Calculated properties

Crystal & Symmetry & Method & Mean nearest-neighbor distance d$_{NN}$(Ba) [Å] \\
\hline
Ba$_{2}$Sr$_{2}$AsBiO & Imm2, #44 & HSE06 & 2.896 \\